First-principles data

AlN (aluminum nitride), Ca–Ca defect pair (Ca_Al–Ca_Al), charge -1, spin 1/2, about Cs symmetry, nucleus: N with 4 Al at 1.88 to 1.91 Å, 2.89 Å from the atom with the most spin, mean of 2 alike
functional: DD-PBE0 on HSE06 geometries
isotropic part of the nitrogen-14 hyperfine tensor: 1.11 MHz
¹⁴N anisotropic hyperfine constant b (A∥ = a + 2b): 1.09 MHz
¹⁴N NQCC: -0.31 MHz
net spin within the atom's Voronoi cell: 0.016 electrons